SiH3N(CH3)2(ads) → SiH2N(CH3)2(ads) + H(ads) on Si-terminated CoSi2(111), PF3-precovered at 1.8 nm⁻² (slab cell with a surface area of 1.12 nm²) was studied in optB88-vdW//rev-vdW-DF2 (remark: the same calculation in rev-vdW-DF2 missed its lab check on clean surfaces' barriers; the clean surface was searched harder than the layer; the clean surface's value is doubtful), where its transition-state destabilization relative to the clean surface, both energies referenced to the gas (positive = less stable) equals 0.13 eV.
Within r2SCAN+rVV10//rev-vdW-DF2, the reaction HI* → H* + I* on Mo(321) precovered with 6.3 I per nm² (1.11 nm² cell) (remark: the same calculation in rev-vdW-DF2 missed its lab check on clean surfaces' barriers; the clean surface's value is doubtful) is found to have a transition-state destabilization relative to the clean surface, both energies referenced to the gas (positive = less stable) of 0.46 eV.
SiH3Cl* → SiH3* + Cl* on Ni/Si-terminated NiSi(111) with 1.9 acac per nm² (1.54 nm² cell, acac: acetylacetonate) was studied in optB88-vdW//rev-vdW-DF2 (remark: the same calculation in rev-vdW-DF2 missed its lab check on clean surfaces' barriers; the clean surface was searched harder than the layer; getting through the layer probably has a higher barrier; the clean surface's cell may differ in width; it binds differently on the clean surface), where its transition-state destabilization relative to the clean surface, both energies referenced to the gas (positive = less stable) equals -0.36 eV.
Within rev-vdW-DF2, bond cleavage in SiHCl3* yielding SiHCl2* and Cl* on the Co/Si-terminated (100) facet of CoSi decorated with Si adatoms at 13.7 nm⁻² (slab cell with a surface area of 1.17 nm²) (remark: this method missed its lab check on clean surfaces' barriers; the saddle is mainly another motion than the bond's breaking; it binds differently on the clean surface) is found to have a transition-state destabilization relative to the clean surface, both energies referenced to the gas (positive = less stable) of 1.21 eV.
Within r2SCAN+rVV10//rev-vdW-DF2, the Si2Cl6* → 2 SiCl3* reaction on silicon-terminated NbSi2(10-12) carrying a 3.3 nm⁻² N(CH3)2 precoverage (slab cell with a surface area of 1.53 nm²) (remark: the same calculation in rev-vdW-DF2 missed its lab check on clean surfaces' barriers; the surface itself rearranges; the layer rearranges into a higher form than its reference, and a lower one may exist; the search may have missed a lower arrangement of the layer; a lower path, on which other bonds change too, may exist; the clean surface's value is doubtful; only an estimate, as no saddle converged; it binds differently on the clean surface) is found to have a transition-state destabilization relative to the clean surface, both energies referenced to the gas (positive = less stable) of 1.51 eV.
the reaction Cu(dmap)2* → Cu(dmap)* + dmap* on Al-terminated θ-CuAl2(001) precovered with 5.5 CH3 per nm² (1.83 nm² cell, dmap: 1-dimethylamino-2-propoxide) was studied in optB88-vdW//rev-vdW-DF2 (remark: the same calculation in rev-vdW-DF2 missed its lab check on clean surfaces' barriers; the surface itself rearranges; the layer rearranges into a higher form than its reference, and a lower one may exist; the clean surface's value is doubtful), where its transition-state destabilization relative to the clean surface, both energies referenced to the gas (positive = less stable) equals 1.08 eV.
Within r2SCAN+rVV10//rev-vdW-DF2, the reaction NH3* + Cl* → NH2* + HCl* on Ir(111) precovered with 7.8 Cl per nm² (slab cell with a surface area of 1.03 nm²) (remark: the same calculation in rev-vdW-DF2 missed its lab check on clean surfaces' barriers; the barrier may be too high, as the path starts above the reactants' lowest state; the layer rearranges into a higher form than its reference, and a lower one may exist; the search may have missed a lower arrangement of the layer; it binds differently on the clean surface) is found to have a transition-state destabilization relative to the clean surface, both energies referenced to the gas (positive = less stable) of 0.69 eV.
the reaction Rh(C2H4)2(acac)* → Rh(C2H4)(acac)* + C2H4* on Rh(211) precovered with 7.9 NH per nm² (1.78 nm² cell, acac: acetylacetonate) was studied in rev-vdW-DF2 (remark: this method missed its lab check on clean surfaces' barriers; a lower path, on which other bonds change too, may exist; it binds differently on the clean surface), where its transition-state destabilization relative to the clean surface, both energies referenced to the gas (positive = less stable) equals 2.99 eV.
Within optB88-vdW//rev-vdW-DF2, the reaction Ni(iPr-amd)2* → Ni(CH3CH(CH3)NC(CH3)NC(CH3)CH3)(iPr-amd)* + H* on Al/Ni-terminated NiAl(110) precovered with 8.5 H per nm² (1.64 nm² cell, iPr-amd: N,N'-diisopropylacetamidinate) (remark: the same calculation in rev-vdW-DF2 missed its lab check on clean surfaces' barriers; the barrier may be far too high, as the path may not begin at the reactant's lowest pose; the surface itself rearranges; the clean surface was searched harder than the layer) is found to have a transition-state destabilization relative to the clean surface, both energies referenced to the gas (positive = less stable) of 0.02 eV.
TiF4* + Al* → TiF3* + AlF* at the Al-terminated (110) facet of Al3Ti with 17.1 Al per nm² already preadsorbed (slab cell with a surface area of 1.4 nm²) was studied in optB88-vdW//rev-vdW-DF2 (remark: the same calculation in rev-vdW-DF2 missed its lab check on clean surfaces' barriers; a structure isn't fully relaxed; the surface itself rearranges; the clean surface's value is doubtful; the barrier may be too low, as DFT didn't follow the whole path; DFT didn't follow the whole path; it binds differently on the clean surface), where its transition-state destabilization relative to the clean surface, both energies referenced to the gas (positive = less stable) equals 1.22 eV.
Within optB88-vdW//rev-vdW-DF2, the reaction SiH3CH3* → CH3* + SiH3* on Si-terminated Mo3Si(110) precovered with 8.9 Cl per nm² (1.35 nm² cell) (remark: the same calculation in rev-vdW-DF2 missed its lab check on clean surfaces' barriers; the layer rearranges into a higher form than its reference, and a lower one may exist; it binds differently on the clean surface) is found to have a transition-state destabilization relative to the clean surface, both energies referenced to the gas (positive = less stable) of 3.11 eV.
the dissociation of adsorbed AlH(CH3)2 into adsorbed Al(CH3)2 and H on CH2CHCH2-precovered Al/Rh-terminated RhAl(110) (3.0 CH2CHCH2/nm²) (slab cell with a surface area of 1.01 nm²) was studied in RPBE//rev-vdW-DF2 (remark: the clean surface's value is doubtful), where its transition-state destabilization relative to the clean surface, both energies referenced to the gas (positive = less stable) equals 0.54 eV.
Ru(CH2CHCHCH2)(CO)3* → Ru(CO)3* + CH2CHCHCH2* on CO-precovered Ru(0001) (7.5 CO/nm²) (slab cell with a surface area of 1.59 nm²) was studied in optB88-vdW//rev-vdW-DF2 (remark: the same calculation in rev-vdW-DF2 missed its lab check on clean surfaces' barriers; the saddle has no imaginary mode on a rigid slab; it binds differently on the clean surface), where its transition-state destabilization relative to the clean surface, both energies referenced to the gas (positive = less stable) equals 2.28 eV.
W(CH3)6* dissociation into W(CH2)(CH3)5* and H* on the Si-terminated (112) surface of tetragonal WSi2 with 4.8 preadsorbed I atoms per nm² (slab cell with a surface area of 1.24 nm²) was studied in RPBE//rev-vdW-DF2 (remark: the surface itself rearranges; the layer rearranges into a higher form than its reference, and a lower one may exist; a lower path, on which other bonds change too, may exist; only an estimate, as no saddle converged; the clean surface's value is doubtful), where its transition-state destabilization relative to the clean surface, both energies referenced to the gas (positive = less stable) equals 2.63 eV.
the reaction Si2Cl6* → SiCl2SiCl3* + Cl* on Si-terminated tetragonal MoSi2(112) precovered with 3.0 (Cp) per nm² (1.65 nm² cell) was studied in optB88-vdW//rev-vdW-DF2 (remark: the same calculation in rev-vdW-DF2 missed its lab check on clean surfaces' barriers; the layer rearranges into a higher form than its reference, and a lower one may exist; the search may have missed a lower arrangement of the layer; the clean surface's cell may differ in width; the clean surface's value is doubtful; it binds differently on the clean surface), where its transition-state destabilization relative to the clean surface, both energies referenced to the gas (positive = less stable) equals 0.50 eV.
Within optB88-vdW//rev-vdW-DF2, the elementary step Si2Cl6(ads) → SiCl2SiCl3(ads) + Cl(ads) on Ni-terminated δ-Ni2Si(100) (cell axes b < a < c) at Ni precoverage of 22.9 nm⁻² (slab cell with a surface area of 1.05 nm²) (remark: the same calculation in rev-vdW-DF2 missed its lab check on clean surfaces' barriers; the saddle is mainly another motion than the bond's breaking; the clean surface's value is doubtful) is found to have a transition-state destabilization relative to the clean surface, both energies referenced to the gas (positive = less stable) of -0.38 eV.
Within r2SCAN+rVV10//rev-vdW-DF2, the reaction H2* → 2 H* on Si-terminated MnP-type RhSi(011) (axes b < a < c) precovered with 8.8 Cl per nm² (1.58 nm² cell) (remark: the same calculation in rev-vdW-DF2 missed its lab check on clean surfaces' barriers; it binds differently on the clean surface) is found to have a transition-state destabilization relative to the clean surface, both energies referenced to the gas (positive = less stable) of -0.30 eV.
Within r2SCAN+rVV10//rev-vdW-DF2, the reaction AlI3* → AlI2* + I* on Al/Sc-terminated Al3Sc(111) precovered with 2.5 acac per nm² (2.03 nm² cell, acac: acetylacetonate) (remark: the same calculation in rev-vdW-DF2 missed its lab check on clean surfaces' barriers; the layer rearranges into a higher form than its reference, and a lower one may exist; the clean surface's cell may differ in width) is found to have a transition-state destabilization relative to the clean surface, both energies referenced to the gas (positive = less stable) of 0.73 eV.
the reaction Ti(N(CH3)2)4* → Ti(CH3NCH2)(N(CH3)2)3* + H* on Si-terminated C54-TiSi2(111) precovered with 7.7 CH3 per nm² (slab cell with a surface area of 1.82 nm²) was studied in optB88-vdW//rev-vdW-DF2 (remark: the same calculation in rev-vdW-DF2 missed its lab check on clean surfaces' barriers; the surface itself rearranges; it binds differently on the clean surface), where its transition-state destabilization relative to the clean surface, both energies referenced to the gas (positive = less stable) equals 1.65 eV.
Within optB88-vdW//rev-vdW-DF2, the elementary step AlCl3* → AlCl2* + Cl* on IrAl(110) (Al/Ir termination, F precoverage 9.8 nm⁻²) (slab cell with a surface area of 1.02 nm²) (remark: the same calculation in rev-vdW-DF2 missed its lab check on clean surfaces' barriers; the layer has a lower arrangement that the search missed; the surface itself rearranges; counts from the reactant's rearranged layer; the search may have missed a lower arrangement of the layer; may include a further rebuilding of the surface; it binds differently on the clean surface; the clean surface's value is doubtful) is found to have a transition-state destabilization relative to the clean surface, both energies referenced to the gas (positive = less stable) of -0.52 eV.
the reaction SiCl4* → SiCl3* + Cl* on Ru/Si-terminated CsCl-type RuSi(110) precovered with 12.3 F per nm² (0.97 nm² cell) was studied in optB88-vdW//rev-vdW-DF2 (remark: the same calculation in rev-vdW-DF2 missed its lab check on clean surfaces' barriers; the layer has a lower arrangement that the search missed; the surface itself rearranges; counts from the reactant's rearranged layer; the top may be too high, as its layer is in a higher form than the reactant's; may include a further rebuilding of the surface; only an estimate, as no saddle converged; DFT didn't follow the whole path; the clean surface's value is doubtful; it binds differently on the clean surface), where its transition-state destabilization relative to the clean surface, both energies referenced to the gas (positive = less stable) equals 2.90 eV.